Simulation summary

the reaction SiBrCH3* → SiCH3* + Br* on Si-terminated TiSi(210) (axes b < c < a); optB88-vdW//rev-vdW-DF2 (remark: the same calculation in rev-vdW-DF2 missed its lab check); energy barrier for the surface reaction from the adsorbed initial state: 0.18 eV
amorphous indium gallium zinc oxide with an atomic ratio of In:Ga:Zn = 1:2:1, Ga atom (bonded to 4 O; 3.42 Å from the defect) at an O vacancy holding two H (charge 0; as two H on metals; the missing O was bonded to 1 Ga and 3 Zn; nearest metals Zn at 1.7 Å, Zn at 1.9 Å, Zn at 1.9 Å, Ga at 2.4 Å and In at 3.5 Å); DFT-r2SCAN (remark: not checked against measurements; a learned potential made the glass; includes a lasting rearrangement of the glass; with the core hole its sign may differ); Ga 1s binding energy shift without final-state effects, relative to the Ga average in the defect-free film: -0.05 eV; initial-state ΔBE(Ga 1s) vs. the same atom without the defect: 0.01 eV
α-quartz SiO<sub>2</sub>(0001) with a geminal silanol density of 9.7 × 10^14 OH/cm², etch step (*O)SiF3 + HF(g) → *OH + SiF4(g) (HF breaking the last Si-O back bond; once the site has reacted with 1 HF), surface area of 1.44 nm² per cell; transition-state theory on RPBE//r2SCAN+rVV10 (remark: r2SCAN+rVV10 missed its lab check on barriers; a higher saddle may lie on the way); log10 of the gas-surface reaction rate per open site in s⁻¹ at 1 Torr and 25 °C, gas phase as the initial state: -24.5; log10 of the gas-surface reaction rate per open site in s⁻¹ at 1 Torr and 250 °C, gas phase as the initial state: -13.4; log10 of the gas-surface reaction rate per open site in s⁻¹ at 1 Torr and 600 °C, gas phase as the initial state: -7.4
the third transition state in the aqueous cleavage of the Si-O bond of SiF3-OB(OH)3⁻ (a cluster model of borosilicate glass) by HF2⁻, 3 further explicit waters, etchant at 1 mol/L, associative path; at this point: H transfer; B3LYP-D4/C-PCM (remark: continuum solvation is poor at so high a charge); silicon–oxygen separation along the bond to the leaving group: 1.875 Å; imaginary-mode frequency ν<sub>i</sub> (magnitude): 600 1/cm
wolfram in Im-3m, No. 229, free-standing 0.8 nm diameter [110] nanowire, 14 atoms/cell; PBEsol on rescaled r2SCAN geometries (remark: functionals differ widely on its moments); density of states at the Fermi level: 1.18 states/(eV atom)
perovskite SrTiO<sub>3</sub>/BaTiO<sub>3</sub> (001) superlattice, 3 and 1 cation planes in turn, stress-free, space group Pc, pseudocubic axes a ≤ b, single domain at 0 K and fixed strain; DFT (LDA) (remark: the same calculation in r2SCAN+rVV10 missed its lab check; seems to include a switch that may be irreversible; the cell is polar, so this may be a frozen ferroelectric's response; its symmetry isn't settled; omits the quantum motion that keeps real SrTiO3 non-polar); mean out-of-plane relative permittivity over a field sweep of ±1 MV cm⁻¹: 240; polarization induced by 1 MV/cm (normal to the layers, in the stiffer sense): 14.24 μC/cm²; energy density stored at 1 MV/cm (normal to the layers, in the stiffer sense): 5.25 J/cm³; polarization induced by 1 MV/cm (normal to the layers, in the softer sense): 28.02 μC/cm²; energy density stored at 1 MV/cm (normal to the layers, in the softer sense): 5.91 J/cm³
AlH(CH<sub>3</sub>)<sub>2</sub>F* → AlH(CH<sub>3</sub>)<sub>2</sub>* + F* on the Al-terminated Al<sub>3</sub>Ti(110) surface; rev-vdW-DF2; transition-state Al–F bond length for the bond being broken: 2.31 Å; modulus of the imaginary harmonic frequency of the transition structure on a rigid slab: 110 1/cm; transition-state net Bader charge of the adsorbate: -1.46 e; zero-point energy contribution to the forward activation barrier: -0.04 eV
a-HfO<sub>2</sub> surface, F surface density 6.7 nm⁻², etch step *HfF4 + *O + HF(g) + H2O(g) → *HfF4-F + *O-H + H2O(g) (HF splitting its H-F bond over HfF4 and O, with H2O as the proton's relay), initial bond lengths at one Hf site: Hf–O 1.96, 2.03, 2.03 Å, Hf–F 2.16, 2.18, 2.25, 2.43 Å, cell area 1.19 nm²; ωB97M-V//r2SCAN+rVV10 (remark: not checked against measurements; a barrierless path may exist; a higher saddle may lie on the way; one patch of a glass that a learned potential made; one site of one small amorphous model; other bonds change too; the saddle covers only a later part of the step; the surface is metastable, as it has a lower form); max_(i<j) (E<sub>j</sub> − E<sub>i</sub>) along the reaction path, including desorption: 0.54 eV
single-atom I adsorbate on the mixed Hf+N termination of HfN(100); rev-vdW-DF2 (remark: this method missed its lab check on binding energies; the program warned about an electronic state); harmonic Gibbs free energy of adsorption at 10 Pa and 200 °C: -2.74 eV; harmonic Gibbs free energy of adsorption at 10 Pa and 300 °C: -2.54 eV; harmonic Gibbs free energy of adsorption at 10 Pa and 400 °C: -2.33 eV
monatomic hydrogen adsorbed on the Si-terminated (112) facet of tetragonal-phase MoSi<sub>2</sub> after adsorption of 14.5 fluorine atoms per square nanometer, in-plane cell area 1.24 nm²; rev-vdW-DF2 (remark: the surface itself rearranges; the layer has a lower arrangement that the search missed; may include a further rebuilding of the surface); net charge of the adsorbed species by Bader analysis: -0.33 e; work function change upon adsorption, ΔΦ: -0.09 eV; wavenumber of the stiffest harmonic adsorbate mode: 1786 1/cm
aqueous conversion of [LaF3(OH)(H2O)3]⁻ (distorted capped trigonal prismatic, singlet) to [LaF3(OH)]⁻ (tetrahedral, singlet), mass-balanced with liquid-phase water; r2SCAN-D4/SMD//B3LYP-D4 with no outer waters (remark: not checked against measurements); standard-state Gibbs free energy change (25 °C): -7.3 kJ/mol
bare Au(111), ordered monolayer of the phosphonic acid C8H19O3P (R-PO(OH)2 → RPO3H* + ½ H2, R = octyl), 3.43 molecules per nm², 1 per cell; rev-vdW-DF2 (remark: this kind of calculation missed its lab check; such changes were mostly too negative; without the herringbone reconstruction); work function shift ΔΦ on coating: -0.83 eV
Cl-doped β-Ga<sub>2</sub>O<sub>3</sub> (C2/m, 1.67% of O sites substituted, 9.5×10²⁰ cm⁻³), periodic array of neutral dopants, site beside 3 Ga (1 of them tetrahedral), at the undoped r2SCAN lattice, no spin-orbit coupling; LAK on r2SCAN geometries (remark: not checked against measurements); scattering potential of the dopant for conduction electrons (product of cell volume and r.m.s. matrix element, wave vector change 0.67 Å⁻¹, 1.19 eV from the band edge): 33 eV Å³
gas-phase reaction Ru(dmbd)(CO)3 → Ru(CO)3 + dmbd, dmbd: 2,3-dimethylbutadiene; a collision-limit estimate on CCSD(T)//PBE0-D3(BJ) (remark: not checked against measurements); log10 of an upper bound on the high-pressure rate constant in s⁻¹ at 200 °C: -11.5; log10 of an upper bound on the high-pressure rate constant in s⁻¹ at 300 °C: -5.9; log10 of an upper bound on the high-pressure rate constant in s⁻¹ at 400 °C: -2.0
an extra Zn atom in amorphous Al2SiO5, charge +2, mean over cells; PBEsol on r2SCAN geometries (remark: not checked against measurements; a learned potential made the glass); activation barrier for moving 10 Å from the ground-state site: 2.12 eV
formation of [Ga(C<sub>2</sub>H<sub>3</sub>N<sub>3</sub>)<sub>2</sub>(H<sub>2</sub>O)<sub>4</sub>]³⁺ from [Ga(C<sub>2</sub>H<sub>3</sub>N<sub>3</sub>)(H<sub>2</sub>O)<sub>5</sub>]³⁺ and C<sub>2</sub>H<sub>3</sub>N<sub>3</sub> in water with loss of H<sub>2</sub>O, ligand, in any protonation state: 1,2,4-triazole; LC-ωPBE-D3(BJ)/SMD//B3LYP-D4 with no outer waters (remark: the same calculation in ωB97M-V/SMD missed its lab check; the method's mean absolute error on like measurements is 8.8 log units); lg K for complex formation at 25 °C: 3.8
wurtzite beryllium monoxide in P6<sub>3</sub>mc, No. 186, Be-site C, charge state -4, off-site C (interstitial–vacancy-like), free-carrier scattering neglected, defect concentration 1×10²⁰ cm⁻³, directionally averaged; HSE06 (partly with r2SCAN force constants) + T-matrix and Boltzmann transport (remark: the same calculation in r2SCAN missed its lab check on dopants that give free carriers; the defect's scattering is probably a little low); lattice thermal conductivity κ<sub>L</sub> at room temperature for a boundary mean free path of 20 nm: 31.7 W/(m K); lattice thermal conductivity κ<sub>L</sub> at room temperature for a boundary mean free path of 100 nm: 52.3 W/(m K); lattice thermal conductivity κ<sub>L</sub> at room temperature for a boundary mean free path of 1000 nm: 72.7 W/(m K)
reduced-density amorphous InGaZnO<sub>4</sub> (ρ = 4.75 g cm⁻³), Ga atom (neighbours O at 1.83, 1.84 and 1.85 Å; H at 1.59 Å; nearest metal Zn at 2.96 Å; 1.59 Å from the defect) at an O vacancy holding one H (charge -1; as H on metal; the missing O was bonded to 1 In, 2 Ga and 1 Zn; nearest metals Ga at 1.9 Å, Ga at 2.2 Å, In at 2.3 Å, Ga at 2.9 Å and Zn at 3.0 Å); r2SCAN ΔSCF (remark: not checked against measurements; a learned potential made the glass; metals trap two of the electrons, and in HSE06 such forms are almost never as stable as charge +1; without the cell's charged background, about 0.2 eV higher per unit of positive charge); ΔE<sub>B</sub>(Ga 2p) with respect to the pristine-film Ga average: -0.35 eV
SnO<sub>2</sub> (P42/mnm) heavily doped with Hf to 1.1×10²¹ cm⁻³ (4.17% substitution of Sn), periodically repeated neutral dopants, lattice constants fixed at the undoped r2SCAN values, no SOC; HSE06 on r2SCAN geometries (remark: not checked against measurements); folding-corrected conduction band slope dE/dk relative to the undoped band's, at the energy one electron per dopant would fill up to: 0.96; spectral weight of the unfolded conduction band at the level corresponding to one electron per dopant: 97 %; site-projected CB weight on Hf (at the filling level for 1 electron/dopant): 0.5 %; CB weight on replaced host atom (undoped, at E<sub>F</sub> for n = N<sub>dopant</sub>): 2.3 %
O site occupied by F in a stack of amorphous Al<sub>2</sub>O<sub>3</sub> between two TaN(001) contacts, 2.0 Å from the outermost atomic plane of the electrode at interface 1, coordinated by 2 Al and 1 Ta, 8.0×10¹³ cm⁻²; LAK (remark: one site in one model; only its sign was checked against measurements); electron injection barrier shift (positive = EWF increase): -0.22 eV
monoclinic (P21/c) Hf0.5Zr0.5O2 with Y on 3.12% of the cation sites, Ga on 3.12% of the cation sites and compensating vacancies on 1.56% of the O sites, stress-free, one quasi-random Hf15Zr15YGaO63 cell; DFT-r2SCAN (remark: not checked against measurements); mean electronic dielectric constant: 4.63
cadmium(II) telluride in F-43m, No. 216, intrinsic stacking fault on (111), ε<sub>⊥</sub> = +3% (tension positive), energies as enthalpies at the resulting constant normal stress; HSE06 on r2SCAN geometries; electron potential-energy step across the fault, towards the cation face: 0.011 eV
CuAl2 in I4/mcm, Pt on Al's site; DFT-r2SCAN (remark: not checked against measurements); E<sub>f</sub> − E<sub>f</sub>,min for Pt sites, Cu-rich limit bounded by zero native defect formation energy: 0.38 eV; E<sub>f</sub> − E<sub>f</sub>,min for Pt sites, Al-rich limit bounded by zero native defect formation energy: 1.72 eV; formation energy relative to the most stable Pt site, at the midpoint of the chemical potential range: 1.05 eV
wurtzite AlN co-doped with Be (25% of cation sites) and Si (25% of cation sites), σ = 0, monodomain, single SQS configuration, Al<sub>24</sub>Be<sub>12</sub>Si<sub>12</sub>N<sub>48</sub>; r2SCAN+rVV10 (remark: this method missed its lab check); piezoelectric coefficient d<sub>33</sub>: 3.2 pm/V; piezoelectric coefficient d<sub>31</sub>: -1.2 pm/V; piezoelectric coefficient d<sub>15</sub>: -1.2 pm/V; effective piezoelectric coefficient d33,f of a clamped film along c: 2.64 pm/V
a Si dangling bond (backed by two Si and one O) near the interface of HfO2/SiO2 on Si(001), 0.6 Å into the Si from interface 1, the upper (001) face of Si against SiO2, total charge 0, reaction: Si-Cl + H2O → Si-OH + HCl; HISS (remark: one path at one site in one model; the bonds that change differ from those named; not checked against measurements); IS energy vs. isolated neutral passivated site + H<sub>2</sub>O(g): 1.90 eV; E<sub>TS</sub> − [E(neutral passivated site) + E(H<sub>2</sub>O, gas)]: 2.34 eV; energy of the final state with respect to the neutral passivated site alone and a free H<sub>2</sub>O molecule: -0.85 eV
gas-phase ion-pair formation e⁻ + AlCl(NMe3) → AlCl⁻ + NMe3⁺ + e⁻; ωB97M-V//ωB97X-D3(BJ) (remark: not checked against measurements); thermodynamic threshold (T = 0 K): 8.31 eV
polar Pca2₁ phase of ZrO<sub>2</sub> with 12.5 cat.% Ga and 12.5 cat.% Ta, relaxed lattice parameters and positions (zero stress), one Zr<sub>24</sub>Ga<sub>4</sub>Ta<sub>4</sub>O<sub>64</sub> SQS, no configurational averaging; r2SCAN+rVV10 (remark: not checked against measurements); a: 5.291 Å; b-axis lattice parameter: 5.001 Å; unit-cell edge c: 5.040 Å
gas-phase oxidative addition Ru(dmbd)(CO)2 + SiH2Cl2 → RuH(SiHCl2)(dmbd)(CO)2, dmbd: 2,3-dimethylbutadiene; ωB97X-D3(BJ) (remark: the bond is only partly broken in the product); Hirshfeld atomic charge q(Ru) in the product: 0.25 e
Mo(NH<sub>2</sub>)(HF)F* → Mo(NH<sub>2</sub>)F* + HF* on the Mo/N-terminated β-Mo<sub>2</sub>N(001) surface; harmonic transition-state theory on rev-vdW-DF2 (remark: this method missed its lab check on barriers); log10 of the rate constant of the forward reaction in s⁻¹ at 200 °C: 11.8; log10 of the rate constant of the forward reaction in s⁻¹ at 300 °C: 12.0; log10 of the rate constant of the forward reaction in s⁻¹ at 400 °C: 12.2; log10(k<sub>rev</sub>/s⁻¹) at 300 °C, per site at unit coverages: 11.9
hexagonal La2O3 in P-3m1, Rh on La's site; DD-RSH-CAM; zero-phonon line for electron capture in charge state 0: 3.49 eV; Franck–Condon shift for electron capture at charge 0: 1.02 eV; mean phonon energy E<sub>ph</sub> for capture of an electron by the 0 charge state: 71 meV; Huang–Rhys factor S (lower bound, electron capture, q = 0): 14.3; classical barrier for electron capture by multiphonon emission at a center of charge 0: 1.50 eV; luminescence band maximum for radiative capture of an electron by the defect with charge 0: 2.47 eV
amorphous indium gallium zinc oxide with an atomic ratio of In:Ga:Zn = 4:2:3, O atom (bonded to 3 In and 1 Zn at 2.06 to 2.18 Å), defect-free quenched configuration #6; HSE06 on r2SCAN geometries (remark: such values missed their lab check; a learned potential made the glass); C_Q(¹⁷O): -3.28 MHz
charge-compensated Sc-doped tetragonal ZrO<sub>2</sub> (P42/nmc) with Sc on 6.25% of cation sites and vacancies on 1.56% of O sites, epitaxially strained to the (111) plane of the polar phase at -1% biaxial strain, in its own lowest-energy orientation, single Zr<sub>30</sub>Sc<sub>2</sub>O<sub>63</sub> SQS; DFT-PBEsol (remark: the same calculation in r2SCAN+rVV10 missed its lab check); mean static dielectric constant at fixed strain: 49.9; zero-frequency out-of-plane permittivity, strain-clamped, with the fourfold axis roughly 55° from the film normal: 61.9; smallest eigenvalue of the static ε<sub>r</sub> tensor at zero strain change: 20.9; intermediate principal static dielectric constant (strain-clamped): 47.4; largest principal static ε<sub>r</sub> at constant strain: 81.5